With B2GP-PLYP-D3(BJ)//ωB97X-D3(BJ), we obtain for the reaction Ni(O2CH)2(g) + e⁻ → Ni(O2CH)⁺(g) + O2CH⁻(g) + e⁻ (remark: not checked against measurements; a ground state's spin is unsure) a thermodynamic threshold (T = 0 K) of 9.05 eV. With r²SCAN molecular dynamics, we obtain for one impact of a neutral 5 eV H atom on p(2×2) asymmetric-dimer model of clean Si(100) (normal impact, in-plane distance from the aim point 1.79 Å for outermost-layer Si and 0.84 Å for Si at depth 1.4 Å, sample at 0 K, depths referenced to the topmost host atom, negative outward) (remark: the total energy wasn't well conserved; one trajectory, not a mean) a projectile's kinetic energy 0.3 fs into the simulation of 5.13 eV, a projectile's kinetic energy 2.3 fs into the simulation of 5.35 eV, a projectile's kinetic energy 4.2 fs into the simulation of 5.78 eV, a projectile's kinetic energy 6.1 fs into the simulation of 6.38 eV, a projectile's kinetic energy 7.9 fs into the simulation of 6.29 eV and a projectile's kinetic energy 9.8 fs into the simulation of 5.07 eV. With PBEsol ΔSCF on r²SCAN+rVV10 geometries, we obtain for an O atom (in Cl2OP; bonded to P, and to Cu of the surface) of reacted POCl3 (split into Cl2OP (on Cu) and Cl (on Cu)) on bare Cu(111) surface (θ = 1.14 nm⁻²) (remark: its lab check passed, but had no case like this; other products may be lower) an O 1s binding energy (referenced to the Fermi level, calibrated to one measured line) of 530.48 eV. With r²SCAN on r²SCAN+rVV10 geometries, we obtain for an interstitial proton bonded to oxygen at a (11-20)-oriented 180° domain wall of wurtzite ZnO (armchair polarity-inversion boundary, defect charge +1, one per 116 Å² of interface, migration without kinks or bulging) (remark: not checked against measurements; the defect partly reverses its neighbours; uncorrected for its images' field, which can attract the wall) an activation energy of the single wall step that crosses the defect, taken in the easier direction of 0.848 eV, a barrier to the wall stepping through the defect in the less favorable direction of 0.848 eV, an overall energy barrier for the domain wall to pass the defect, easier direction of 1.311 eV and a ΔE_barrier for the DW to pass the defect, overall, harder direction of 1.312 eV. Calculations on the etch step (*Ge)2(*GeH)Ge(OH) + HCl(g) → (*Ge)2(*GeH)GeCl + H2O(g) (HCl replacing OH) on Ge(100)-(2×1), with one OH and one H on each dimer, and every OH on the same side of the row (at the Ge that starts bonded to O at 1.80, Ge at 2.44, Ge at 2.45 and Ge at 2.52 Å, whose 1.80 Å bond breaks, 1.28 nm² cell) with RPBE//r²SCAN+rVV10 (remark: not checked against measurements) yield a ΔE (separated reactants → separated products) of -0.58 eV, a reaction energy from separated reactants to adsorbed products of -0.70 eV and an E_des of the gaseous product of 0.13 eV. With RPBE//rev-vdW-DF2, we obtain for the reaction CNH* → CN* + H* on Ir(111) (remark: not checked against measurements) a reaction energy E_rxn, non-interacting separate adsorbates of 0.62 eV. Calculations on an isolated neutral Rb–Cs atom pair (most stable electronic state found, E = 0 for the dissociated atoms) with scalar-relativistic LDA (remark: not checked against measurements) yield a V(r = 0.35 Å) of 7964.5 eV, a V(r = 0.4 Å) of 5458.2 eV, a V(r = 0.45 Å) of 3885.7 eV, a V(r = 0.5 Å) of 2875.8 eV, a V(r = 0.6 Å) of 1679.1 eV and a V(r = 0.7 Å) of 1000.2 eV. Calculations on the reaction [C5H14NSi]* + Mo(NtBu)2(NMe2)2 → NMe2* + [C5H14NSi]Mo(NtBu)2(NMe2)* (Mo(NtBu)2(NMe2)2 = bis(tert-butylimido)bis(dimethylamido)molybdenum) at a full inhibitor layer of (dimethylamino)trimethylsilane (bound by SiMe3(NMe2) → SiC5H14N* + ½ H2; 2.0 per nm²) on bare W(110) (1.48 nm² cell, gas at 10 Pa) with transition-state theory on rev-vdW-DF2//r²SCAN+rVV10 (remark: not checked against measurements; its electronic state is in doubt; the product can fall back, so it assumes a further step that takes 1 s; with estimated vibrations) yield a common logarithm of the net per-site reaction rate in s⁻¹ at 150 °C, competition from other reactions ignored of -26.6, a common logarithm of the net per-site reaction rate in s⁻¹ at 250 °C, competition from other reactions ignored of -22.8 and a common logarithm of the net per-site reaction rate in s⁻¹ at 350 °C, competition from other reactions ignored of -21.1. Calculations on the gas-phase dissociative electron attachment e⁻ + Sn(CH2tBu)Cl3 → Sn(CH2tBu)Cl2 + Cl⁻ with PBE0-D3(BJ)//ωB97X-D3(BJ) (remark: not checked against measurements) yield a thermodynamic threshold (T = 0 K) of 0.17 eV. With r²SCAN-D4/SMD//B3LYP-D4 with no outer waters, we obtain for the aqueous conversion of [LaF(H2O)8]²⁺ (capped square antiprismatic, singlet) to [LaF(H2O)6]²⁺ (capped trigonal prismatic, singlet) (water in the balanced reaction taken as liquid) (remark: not checked against measurements) a change in standard Gibbs free energy at 25 °C of 0.9 kJ mol⁻¹. With RPA@PBEsol//r²SCAN+rVV10, we obtain for pyridine adsorbed on bare anatase TiO2(101) (coverage 0.86 per nm², intact) an adsorption energy, defined as E(adsorbate/surface) − E(surface) − E(free adsorbate) of -1.24 eV. Calculations on a surface Ru atom (bonded to 9 Ru, and to F of the adsorbate; 1.2 Å below the adsorbate-free surface's top heavy atom; one of 2 alike) beside reacted XeF2 (split into Xe (on Ru) and 2 × F (on Ru)) on Ru(0001) with a quarter monolayer of atomic oxygen adsorbed at hcp hollows in a (2×2) arrangement (θ = 0.99 nm⁻²) with r²SCAN on r²SCAN+rVV10 geometries (remark: other products may be lower) yield a Bader atomic charge q(Ru) in the electronic ground state of 0.33 e and a Q_Bader of Ru (final state, incl. core-hole charge) of 0.00 e.